{"compound": "SrTiO3(001) (tetragonal, SrO-terminated), bare before adsorption of 5.0 HF per nm²", "system": "removal of one surface atom as SrF2(g), 1.21 nm² surface cell", "method": "RPBE//r2SCAN+rVV10", "remark": "not checked against measurements; a rebuilt layer, which a real surface needn't reach; an upper bound", "removal energy (at the easiest site found, with any ligands taken from the surface) [eV]": 3.15}
{"compound": "monolayer H-terminated Ge(111) (one H per top Ge atom) after uptake of a further 1.6 H atoms per nm²", "system": "removal of one surface atom as GeH2(g), 1.25 nm² surface cell", "method": "r2SCAN+rVV10", "remark": "not checked against measurements; a rebuilt layer, which a real surface needn't reach; an upper bound", "removal energy (at the easiest site found, with any ligands taken from the surface) [eV]": 3.66}
{"compound": "Si(100)(2×1)-Br (one Br atop each dimer atom) with 3.4 F per nm² substituted for Br", "system": "removal of one surface atom as SiF4(g), 1.18 nm² surface cell", "method": "HSE06//r2SCAN+rVV10", "remark": "not checked against measurements; an upper bound", "removal energy (at the easiest site found, with any ligands taken from the surface) [eV]": 4.42}
{"compound": "H/Ru(10-10) with 1.1 H atoms nm⁻² adsorbed on the originally clean surface", "system": "removal of one surface atom as Ru(g), 0.92 nm² surface cell", "method": "r2SCAN+rVV10", "remark": "not checked against measurements; an upper bound; its electronic state is in doubt; r2SCAN+rVV10's magnetism here may be an artefact", "removal energy (at the easiest site found, with any ligands taken from the surface) [eV]": 7.94}
{"compound": "rearranged form of fluorinated α-Al2O3(1-102), with terminal F and bridging F, after adsorbing 1.6 HF per nm²", "system": "removal of one surface atom as AlF3(g), 1.22 nm² cell", "method": "RPBE//r2SCAN+rVV10", "remark": "not checked against measurements; a rebuilt layer, which a real surface needn't reach; an upper bound", "removal energy (at the easiest site found, with any ligands taken from the surface) [eV]": 2.02}
{"compound": "clean InP(110) surface after uptake of 5.4 I atoms/nm²", "system": "removal of one surface atom as InI(g), 1.47 nm² surface cell", "method": "rev-vdW-DF2//r2SCAN+rVV10", "remark": "not checked against measurements; a rebuilt layer, which a real surface needn't reach; an upper bound", "removal energy (at the easiest site found, with any ligands taken from the surface) [eV]": 1.98}
{"compound": "4H-SiC(000-1) with each top C singly capped by H, 12.2 H per nm² of which are replaced by Br", "system": "removal of one surface atom as SiBr4(g), 0.98 nm² surface cell", "method": "r2SCAN+rVV10", "remark": "not checked against measurements; a rebuilt layer, which a real surface needn't reach; an upper bound; on the hexagonally stacked one of this polytype's two terraces", "removal energy (at the easiest site found, with any ligands taken from the surface) [eV]": -0.32}
{"compound": "rearranged form of bare C54-TiSi2(001), after adsorbing 11.5 F per nm²", "system": "removal of one surface atom as Ti(g), 1.57 nm² cell", "method": "rev-vdW-DF2//r2SCAN+rVV10", "remark": "not checked against measurements; a rebuilt layer, which a real surface needn't reach; an upper bound", "removal energy (at the easiest site found, with any ligands taken from the surface) [eV]": 7.44}
{"compound": "initially bare Ag(111), after adsorbing 4.6 F per nm²", "system": "removal of one surface atom as Ag(g), 0.86 nm² cell", "method": "rev-vdW-DF2//r2SCAN+rVV10", "remark": "not checked against measurements; an upper bound", "removal energy (at the easiest site found, with any ligands taken from the surface) [eV]": 3.13}
{"compound": "NH2/H-terminated AlN(10-10) (NH2 on every top Al, H on every top N) with 8.6 HCl nm⁻² adsorbed", "system": "removal of one surface atom as AlCl3(g), 0.93 nm² surface cell", "method": "HSE06//r2SCAN+rVV10", "remark": "not checked against measurements; a rebuilt layer, which a real surface needn't reach; an upper bound", "removal energy (at the easiest site found, with any ligands taken from the surface) [eV]": 2.87}
{"compound": "initially bare m-WO3(001) after adsorption of 5.5 HF/nm²", "system": "removal of one surface atom as H2O(g), 1.08 nm² surface cell", "method": "HSE06//r2SCAN+rVV10", "remark": "not checked against measurements; an upper bound", "removal energy (at the easiest site found, with any ligands taken from the surface) [eV]": 1.02}
{"compound": "Br/Rh(100) with 3.5 Br atoms nm⁻² adsorbed on the originally clean surface", "system": "removal of one surface atom as Rh(g), 1.15 nm² surface cell", "method": "RPBE//r2SCAN+rVV10", "remark": "not checked against measurements; an upper bound", "removal energy (at the easiest site found, with any ligands taken from the surface) [eV]": 5.25}